Calculated properties

An ordered monolayer of the amine C12H27N (R-NH2 → RNH2*, R = dodecyl) on adsorbate-free β-phase Ga2O3(010) (4.37 molecules per nm², 3 per cell) was studied in optB88-vdW on rev-vdW-DF2 geometries (remark: this kind of calculation missed its lab check; such changes were mostly too negative; includes a rearrangement of the surface), where its coating-induced vacuum level shift without band bending equals -2.54 eV.

The band of the C-C stretch of CH bonded to two C and Ru (mixed with the bend of CH bonded to two C and Ru; the 2nd highest in wavenumber of 4 such; one mode per cell) at the reacting site after the step C5H5* → C5H4* + H* (earlier: Cp is adsorbed alone) on bare Ru(0001) surface (1.0 nm² cell) was studied in r2SCAN+rVV10 (remark: such values missed their lab check in r2SCAN+rVV10; the product may have lower forms), where its harmonic wavenumber equals 1087 cm⁻¹.

H_i-V_Al in rhombohedral AlLaO3 (R-3c) (charge -2, atom: O with 1 H at 0.98 Å, 1 Al at 1.93 Å and 4 La at 2.48 to 2.88 Å, 1.0 Å from the defect) was studied in r2SCAN meta-GGA, where its ground-state q_Bader(O) equals -1.49 e and its change in O Bader charge relative to the perfect crystal equals 0.06 e.

Within r2SCAN+rVV10, the band of the O-H stretch of OH bonded to Ga (2 modes per cell) at the reacting site before the step Ga-O-H* + HfCl4 → Ga-O-HfCl3* + HCl (earlier: GaMe3 binds at O-H and loses Me as CH4, then H2O replaces the grafted group's Me with OH, releasing CH4 (twice)) on alpha-cristobalite SiO2 (101) surface carrying 4.9 × 10¹⁴ single silanols/cm² (1.6 nm² cell) (remark: not checked against measurements) is found to have an I_IR per cell (E ⊥ surface) of 35 km/mol.

Within r2SCAN with HSE06 band edges, Pd_Hf in ferroelectric orthorhombic HfO2 (remark: a further charge may be stable) is found to have a highest thermodynamically stable charge state of 1 e.

the elementary step CH2CC* → CHCC* + H* on the Al/Cu-terminated θ-CuAl2(101) surface was studied in RPBE//rev-vdW-DF2 (remark: the surface itself rearranges; the barrier may be far too high, as the path may not begin at the reactant's lowest pose), where its E_a from the adsorbed reactant equals 1.35 eV.

O on N's site near the interface of pseudomorphic Al0.25Ga0.75N on GaN(0001) (4.2 Å into the GaN from interface 1, the Ga face, (0001), of GaN against Al0.25Ga0.75N) was studied in TASK (remark: one site in one model; shallow levels aren't counted), where its equilibrium defect charge state across the full band gap of GaN equals 1 e.

Within HSE06 hybrid DFT, Sn_In-P_In in zinc-blende InP (F-43m) (in its lowest form at each charge) (remark: the pair may not be bound) is found to have a lowest principal elastic dipole moment at charge +3 and E_F = E_v (positive sign: defect expands the lattice) of -4.1 eV, a P_2 (principal elastic dipole components ordered P_1 ≤ P_2 ≤ P_3, positive = expansive), q = +3, E_F = E_VBM of -3.7 eV and a highest elastic dipole principal value for the defect with charge +3, Fermi level at the top of the valence band (expansion positive) of -3.4 eV.

an isolated Au adatom on Cu(110) under 3% biaxial compressive strain was studied in transition-state theory on PBEsol with r2SCAN+rVV10's prefactor (remark: not checked against measurements), where its site-to-site jump frequency per path along the easiest direction at 25 °C equals 120000 s⁻¹, its site-to-site jump frequency per path along the easiest direction at 100 °C equals 3.2e+06 s⁻¹, its site-to-site jump frequency per path along the easiest direction at 250 °C equals 1.4e+08 s⁻¹ and its site-to-site jump frequency per path along the easiest direction at 400 °C equals 1.1e+09 s⁻¹.

Ga_Zr in a-Ru50Zr50 (mean over sites) was studied in RPBE on r2SCAN geometries (remark: not checked against measurements; a learned potential made the glass; only 1 site gave a value; sites were chosen for an easy hop of the host's atom), where its attractive interaction energy with a neighbouring Zr vacancy (negative if repulsive) equals 0.05 eV and its migration barrier into a neighboring Zr vacancy equals 0.21 eV.

the gas-phase ion-pair formation e⁻ + Co(MeCp)(chd) → Co(chd)⁺ + MeCp⁻ + e⁻ (chd: 1,3-cyclohexadiene) was studied in ωB97M-V//ωB97X-D3(BJ) (remark: not checked against measurements), where its thermodynamic threshold (T = 0 K) equals 8.10 eV.

The reaction PH3(g) + CH3* → PH2* + CH4(g) (exchange with a surface group; the molecule's H atom bonds to the surface group's C atom, and the rest of the molecule stays on the surface) at a surface In atom on otherwise clean InSb(110) surface (a neighbouring Sb bears H, 1.80 nm² cell) was studied in RPBE//r2SCAN+rVV10 (remark: not checked against measurements), where its adsorption energy before reaction (negative if bound) equals -0.12 eV, its energy of the separated products relative to the separated reactants equals -0.64 eV, its energy of the adsorbed products relative to the separated reactants, before desorption equals -0.51 eV and its desorption energy E_des (gaseous product) equals -0.13 eV.